## monoclinic HfO2 (space group P21/c), Se on O's site, on the O site with 3 Hf neighbours at a mean 2.08 Å, net spin 0 μB at charge +4 and 1 μB at charge +3, in a metastable form at charge +4
HISS results
remark: it has rearranged away from the named sites; one charge is never the lowest (negative U)
configuration coordinate displacement ΔQ for the +4/+3 transition: 4.96 amu^½ Å
maximum displacement of any atom between the q = +4 and q = +3 geometries: 0.51 Å

## Si (silicon), H–Zn complex (H(i)–Zn(Si)), net magnetization 1 μB (q = 0), 0 μB (q = -1)
HSE06 results
configuration coordinate displacement ΔQ for the 0/-1 transition: 1.30 amu^½ Å
maximum displacement of any atom between the q = 0 and q = -1 geometries: 0.08 Å

## GaN (gallium nitride), Ga self-interstitial (Ga(i)), net magnetization 0 μB (q = +3), 1 μB (q = +2)
DD-r²SCAN results
configuration coordinate displacement ΔQ for the +3/+2 transition: 2.94 amu^½ Å
maximum displacement of any atom between the q = +3 and q = +2 geometries: 0.17 Å

## 4H-SiC (space group P63mc), Ca on Si's site, on the quasi-cubic site of Si, net spin 2 μB at charge 0 and 1 μB at charge -1
HSE06 results
remark: the spin is unsure
configuration coordinate displacement ΔQ for the 0/-1 transition: 1.09 amu^½ Å
maximum displacement of any atom between the q = 0 and q = -1 geometries: 0.11 Å

## alpha-quartz silica, substitutional Os on the Si site (Os(Si)), net magnetization 2 μB (q = +2), 1 μB (q = +1)
DD-r²SCAN results
remark: the spin is unsure
configuration coordinate displacement ΔQ for the +2/+1 transition: 3.49 amu^½ Å
maximum displacement of any atom between the q = +2 and q = +1 geometries: 0.37 Å

## β-silicon nitride, substitutional Ir on the Si site (Ir(Si)), net magnetization 0 μB (q = +1), 1 μB (q = 0)
DD-r²SCAN results
configuration coordinate displacement ΔQ for the +1/0 transition: 1.82 amu^½ Å
maximum displacement of any atom between the q = +1 and q = 0 geometries: 0.13 Å